formula; symmetry; functional; magnetization M [μ_B/atom]
LiNaSi2C4; P3m1; r2SCAN+rVV10; 0.0